clean Ru(0001), reaction [C4H9N]H* + HfCp(NMe2)3 → [C4H9N]Hf(C5H5)(NMe2)2* + HNMe2 (HfCp(NMe2)3 = (cyclopentadienyl)tris(dimethylamido)hafnium) at a full inhibitor layer of butylamine (bound by BuNH2 → C4H10N* + ½ H2; 2.5 per nm²), 10 Pa gas pressure, 1.57 nm² cell by transition-state theory on rev-vdW-DF2//r2SCAN+rVV10 (remark: not checked against measurements; an unconfirmed saddle; with estimated vibrations) -> log k (base 10, k in s⁻¹) for the surface reaction from the adsorbed state at 250 °C -3.3
H-passivated Si(100)-2×1 with each dimer atom bonded to one H, reaction Si-H* + aniline → Si-NHPh* + H2, 10 Pa gas pressure, 1.18 nm² cell by transition-state theory on HSE06-D3(BJ)//r2SCAN+rVV10 (remark: r2SCAN+rVV10 missed its lab check on sticking probabilities; a lower path may exist; with estimated vibrations) -> log k (base 10, k in s⁻¹) for the surface reaction from the adsorbed state at 250 °C -4.1
bare (100) face of TiN, reaction Mo(PhEt)2 → Mo(PhEt)* + PhEt* (Mo(PhEt)2 = bis(ethylbenzene)molybdenum) at a full inhibitor layer of ethanol (bound by EtOH → C2H5O* + ½ H2; 6.7 per nm²), 10 Pa gas pressure, 1.78 nm² cell by transition-state theory on rev-vdW-DF2//r2SCAN+rVV10 (remark: not checked against measurements; a structure isn't fully relaxed; a surface atom is drawn up, over an unknown barrier; from a constrained structure, not a true saddle; its electronic state is in doubt; with estimated vibrations) -> log k (base 10, k in s⁻¹) for the surface reaction from the adsorbed state at 250 °C -68.9
amorphous Si3N4 with 4.3 NH2 and 4.3 NH per nm², reaction [C2H3O2]* + TiCl4 → Cl* + [C2H3O2]TiCl3 at a full inhibitor layer of acetic acid (bound by AcOH + NH2* → C2H3O2* + NH3; 4.3 per nm²), 1.16 nm² cell, gas at 10 Pa by transition-state theory on rev-vdW-DF2//r2SCAN+rVV10 (remark: not checked against measurements; its edge-sharing tetrahedra may be unusually reactive; one patch of a glass that a learned potential made; the slab has a lower form; with estimated vibrations) -> log k (base 10, k in s⁻¹) for the surface reaction from the adsorbed state at 250 °C -1.5
bare W(110), reaction triazole → C2H2N3* + H* (by N-H scission; triazole = 1,2,4-triazole), 1.13 nm² cell, gas at 10 Pa by transition-state theory on optB88-vdW//r2SCAN+rVV10 (remark: r2SCAN+rVV10 missed its lab check on sticking probabilities; with estimated vibrations) -> log k (base 10, k in s⁻¹) for the surface reaction from the adsorbed state at 250 °C 3.4
OH-terminated a-WO₃ (4.1 OH/nm²) as a model for tungsten native oxide, reaction [C4H9O3P]H* + Ru(EtCp)2 → [C4H9O3P]Ru(EtCp)* + EtCpH (Ru(EtCp)2 = bis(ethylcyclopentadienyl)ruthenium) at a full inhibitor layer of butylphosphonic acid (bound by BuPO3H2 + OH* → PC4H10O3* + H2O; 1.4 per nm²), 10 Pa gas pressure, 1.46 nm² cell by transition-state theory on optB88-vdW//r2SCAN+rVV10 (remark: not checked against measurements; its electronic state is in doubt; may be too low, as electrons probably enter the slab's coarsely sampled conduction band; one patch of a glass that a learned potential made; with estimated vibrations) -> log k (base 10, k in s⁻¹) for the surface reaction from the adsorbed state at 250 °C -9.5
amorphous SiO₂ with 4.1 OH per 100 Å² of surface, reaction O-[C5H13O2Si]* + RuCp2 → O-Ru(C5H5)* + [C5H13O2Si]C5H5 (RuCp2 = bis(cyclopentadienyl)ruthenium) at a full inhibitor layer of trimethoxy(propyl)silane (bound by Si(nPr)(OMe)3 + H* → SiC5H13O2* + CH4O; 2.8 per nm²), less one molecule per cell,, 10 Pa gas pressure, 1.45 nm² cell by transition-state theory on HSE06-D3(BJ)//r2SCAN+rVV10 (remark: not checked against measurements; a higher saddle may lie on the way; from a constrained structure, not a true saddle; one patch of a glass that a learned potential made; the slab has a lower form; with estimated vibrations) -> log k (base 10, k in s⁻¹) for the surface reaction from the adsorbed state at 250 °C -27.2
amorphous HfO₂ with 6.7 OH per 100 Å² of surface, reaction SnCl4 → SnCl3* + Cl*, 10 Pa gas pressure, 1.19 nm² cell by transition-state theory on rev-vdW-DF2//r2SCAN+rVV10 (remark: this method missed its lab check on sticking probabilities; one patch of a glass that a learned potential made) -> log k (base 10, k in s⁻¹) for the surface reaction from the adsorbed state at 250 °C 4.0
amorphous Al₂O₃ with 7.2 OH per 100 Å² of surface, reaction MoF6 → MoF5* + F* at a full inhibitor layer of butylphosphonic acid (bound by BuPO3H2 + OH* → PC4H10O3* + H2O; 5.4 per nm²), less one molecule per cell,, 10 Pa gas pressure, 1.11 nm² cell by transition-state theory on HSE06-D3(BJ)//r2SCAN+rVV10 (remark: not checked against measurements; a higher saddle may lie on the way; an unconfirmed saddle; one patch of a glass that a learned potential made; the reference layer relaxed to a lower form; the slab has a lower form; with estimated vibrations) -> log k (base 10, k in s⁻¹) for the surface reaction from the adsorbed state at 400 °C 0.2
bare Cu(111), reaction AcOH → C2H3O2* + H* (by C-H scission; AcOH = acetic acid), 0.88 nm² cell, gas at 10 Pa by transition-state theory on optB88-vdW//r2SCAN+rVV10 (remark: r2SCAN+rVV10 missed its lab check on sticking probabilities; with estimated vibrations) -> log k (base 10, k in s⁻¹) for the surface reaction from the adsorbed state at 250 °C 0.8
clean C54-TiSi₂(001) surface, reaction Ru(tmm)(CO)3 → Ru(tmm)(CO)2* + CO* (with further changes of bonds; Ru(tmm)(CO)3 = tricarbonyl(trimethylenemethane)ruthenium), 10 Pa gas pressure, 1.57 nm² cell by transition-state theory on optB88-vdW//r2SCAN+rVV10 (remark: r2SCAN+rVV10 missed its lab check on sticking probabilities; a higher saddle may lie on the way; other bonds change too; the slab has a lower form; with estimated vibrations) -> log k (base 10, k in s⁻¹) for the surface reaction from the adsorbed state at 250 °C 9.3
clean Mo(110), reaction Mo(NMe2)4 → Mo(NMe2)3* + NMe2* (Mo(NMe2)4 = tetrakis(dimethylamido)molybdenum) at a full inhibitor layer of acetic acid (bound by AcOH → C2H3O* + O* + ½ H2; 3.9 per nm²), 10 Pa gas pressure, 1.54 nm² cell by transition-state theory on optB88-vdW//r2SCAN+rVV10 (remark: not checked against measurements; from a constrained structure, not a true saddle; the adsorbed precursor is ionized, so this holds only at about one per cell; the inhibitors move aside, over an unknown barrier; the top may be a constrained point on the way into the layer; with estimated vibrations) -> log k (base 10, k in s⁻¹) for the surface reaction from the adsorbed state at 250 °C -5.9